Computed values

r2SCAN+rVV10 predicts that Cs₂Te₃ (space group Cmc2₁, #36) has a cell volume per atom of 44.6 Å³/atom.